Calculated properties

VSn<sub>3</sub>S<sub>2</sub>Se<sub>6</sub> (P3m1) was studied in PBEsol+DMFT, where its largest lasting moment of a d shell in the paramagnet equals 1.310 μB, its largest instantaneous moment of a d shell equals 2.073 μB and its mass enhancement of the quasiparticles equals 2.245. Within PBEsol+DMFT, Cu<sub>2</sub>Se<sub>3</sub> (R-3m) (using the Cu<sub>2</sub>Te<sub>3</sub> cell parameters) is found to have a largest lasting moment of a d shell in the paramagnet of 0.015 μB, a largest instantaneous moment of a d shell of 0.495 μB and a mass enhancement of the quasiparticles of 1.009. Ni<sub>2</sub>C (P4<sub>2</sub>/mnm) (using the Ni<sub>2</sub>N cell parameters) was studied in PBEsol+DMFT, where its largest lasting moment of a d shell in the paramagnet equals 0.000 μB, its largest instantaneous moment of a d shell equals 1.041 μB and its mass enhancement of the quasiparticles equals 1.198. Within PBEsol+DMFT, V2RhS4Se2 (P3m1) is found to have a largest lasting moment of a d shell in the paramagnet of 0.516 μB, a largest instantaneous moment of a d shell of 1.831 μB and a mass enhancement of the quasiparticles of 1.443. Within PBEsol+DMFT, InSnCrCl6 (P3) is found to have a largest lasting moment of a d shell in the paramagnet of 3.058 μB and a largest instantaneous moment of a d shell of 3.212 μB. Within PBEsol+DMFT, iron(II) sulfide (P6<sub>3</sub>/mmc) is found to have a largest lasting moment of a d shell in the paramagnet of 0.493 μB, a largest instantaneous moment of a d shell of 1.731 μB and a mass enhancement of the quasiparticles of 1.638. Within PBEsol+DMFT, NiAg<sub>2</sub>In<sub>3</sub> (P3m1) is found to have a largest lasting moment of a d shell in the paramagnet of 0.159 μB, a largest instantaneous moment of a d shell of 0.969 μB and a mass enhancement of the quasiparticles of 1.319. Y<sub>2</sub>Co<sub>5</sub>P<sub>2</sub> (P4/mmm) ((001) in-plane biaxial strain of -1.5%) was studied in PBEsol+DMFT, where its largest lasting moment of a d shell in the paramagnet equals 0.418 μB, its largest instantaneous moment of a d shell equals 1.454 μB and its mass enhancement of the quasiparticles equals 1.531. Within PBEsol+DMFT, Y<sub>2</sub>Cr<sub>3</sub>Al (R-3m) is found to have a largest lasting moment of a d shell in the paramagnet of 1.206 μB, a largest instantaneous moment of a d shell of 2.440 μB and a mass enhancement of the quasiparticles of 1.882. Within PBEsol+DMFT, KPdF6 (R-3m) (-3.6% uniaxial strain along [1-100]) is found to have a largest lasting moment of a d shell in the paramagnet of 0.738 μB and a largest instantaneous moment of a d shell of 1.389 μB. Within PBEsol+DMFT, TaCo<sub>2</sub>Al<sub>5</sub> (I4/mmm) is found to have a largest lasting moment of a d shell in the paramagnet of 0.097 μB, a largest instantaneous moment of a d shell of 1.301 μB and a mass enhancement of the quasiparticles of 1.285. Hf<sub>2</sub>Ir<sub>2</sub>Co<sub>2</sub>GaAl (P-4m2) ((001) in-plane biaxial strain of -1.6%) was studied in PBEsol+DMFT, where its largest lasting moment of a d shell in the paramagnet equals 0.670 μB, its largest instantaneous moment of a d shell equals 1.504 μB and its mass enhancement of the quasiparticles equals 2.128. Within PBEsol+DMFT, Co3Pd2Fe3 (P3m1) is found to have a largest lasting moment of a d shell in the paramagnet of 2.204 μB and a largest instantaneous moment of a d shell of 2.593 μB. Within PBEsol+DMFT, WCo<sub>5</sub> (Cmmm) ((001) in-plane biaxial strain of +1.2%) is found to have a largest lasting moment of a d shell in the paramagnet of 0.434 μB, a largest instantaneous moment of a d shell of 1.513 μB and a mass enhancement of the quasiparticles of 1.675. SrRuFeO<sub>6</sub> (P-31m) was studied in PBEsol+DMFT (remark: not the ground state), where its largest lasting moment of a d shell in the paramagnet equals 2.906 μB and its largest instantaneous moment of a d shell equals 3.166 μB. LuMn6Se8 (Fm-3m) was studied in PBEsol+DMFT (remark: not the ground state), where its largest lasting moment of a d shell in the paramagnet equals 4.253 μB and its largest instantaneous moment of a d shell equals 4.318 μB. Within PBEsol+DMFT, Na<sub>3</sub>K<sub>3</sub>Zn<sub>2</sub>NiO<sub>6</sub> (P31m) is found to have a largest lasting moment of a d shell in the paramagnet of 1.936 μB and a largest instantaneous moment of a d shell of 1.979 μB. Within PBEsol+DMFT, TiSn<sub>2</sub>Te<sub>6</sub> (R-3) is found to have a largest lasting moment of a d shell in the paramagnet of 0.157 μB, a largest instantaneous moment of a d shell of 1.552 μB and a mass enhancement of the quasiparticles of 1.046. wolframite-type MnMoO4 (P2/c) (on the lattice of MgMoO4) was studied in PBEsol+DMFT, where its largest lasting moment of a d shell in the paramagnet equals 4.711 μB and its largest instantaneous moment of a d shell equals 4.744 μB. Within PBEsol+DMFT, HfPd<sub>2</sub>In (P4/mmm) is found to have a largest lasting moment of a d shell in the paramagnet of 0.033 μB, a largest instantaneous moment of a d shell of 0.775 μB and a mass enhancement of the quasiparticles of 1.012. RbMgCrCl<sub>6</sub> (P312) was studied in PBEsol+DMFT, where its largest lasting moment of a d shell in the paramagnet equals 3.059 μB and its largest instantaneous moment of a d shell equals 3.213 μB. Within PBEsol+DMFT, cupric oxide (P6<sub>3</sub>mc) is found to have a largest lasting moment of a d shell in the paramagnet of 0.936 μB and a largest instantaneous moment of a d shell of 0.973 μB. Within PBEsol+DMFT, MnNi<sub>5</sub> (P-62m) ((0001) in-plane biaxial strain of -2.25%) is found to have a largest lasting moment of a d shell in the paramagnet of 3.233 μB and a largest instantaneous moment of a d shell of 3.464 μB. hexagonal tricobalt nitride ((11-20) in-plane biaxial strain of -1%) was studied in PBEsol+DMFT, where its largest lasting moment of a d shell in the paramagnet equals 0.501 μB, its largest instantaneous moment of a d shell equals 1.548 μB and its mass enhancement of the quasiparticles equals 2.020. D019 MoCo<sub>3</sub> (+1% (0001) biaxial strain, out-of-plane dimension fixed) was studied in PBEsol+DMFT, where its largest lasting moment of a d shell in the paramagnet equals 0.243 μB, its largest instantaneous moment of a d shell equals 1.771 μB and its mass enhancement of the quasiparticles equals 1.541. TiMo2TaSi4 (Pmm2) was studied in PBEsol+DMFT, where its largest lasting moment of a d shell in the paramagnet equals 0.087 μB, its largest instantaneous moment of a d shell equals 1.725 μB and its mass enhancement of the quasiparticles equals 1.085. ScRhCoGe (F-43m) (at 15 GPa) was studied in PBEsol+DMFT, where its largest lasting moment of a d shell in the paramagnet equals 0.577 μB, its largest instantaneous moment of a d shell equals 1.451 μB and its mass enhancement of the quasiparticles equals 1.817. Hf<sub>2</sub>Co<sub>2</sub>Au (P4/mbm) was studied in PBEsol+DMFT, where its largest lasting moment of a d shell in the paramagnet equals 0.192 μB, its largest instantaneous moment of a d shell equals 1.412 μB and its mass enhancement of the quasiparticles equals 1.249. Within PBEsol+DMFT, CaRhCoP2 (I-4m2) (at 16 GPa) is found to have a largest lasting moment of a d shell in the paramagnet of 0.301 μB, a largest instantaneous moment of a d shell of 1.373 μB and a mass enhancement of the quasiparticles of 1.338. Ta<sub>2</sub>V<sub>3</sub>Rh (R-3m) was studied in PBEsol+DMFT, where its largest lasting moment of a d shell in the paramagnet equals 0.237 μB, its largest instantaneous moment of a d shell equals 1.871 μB and its mass enhancement of the quasiparticles equals 1.200. Within PBEsol+DMFT, VF3 (Pm-3m) is found to have a largest lasting moment of a d shell in the paramagnet of 1.958 μB and a largest instantaneous moment of a d shell of 2.078 μB. Within PBEsol+DMFT, molybdenum ditelluride (P2<sub>1</sub>/m) (at 2 GPa) is found to have a largest lasting moment of a d shell in the paramagnet of 0.087 μB, a largest instantaneous moment of a d shell of 1.752 μB and a mass enhancement of the quasiparticles of 1.079.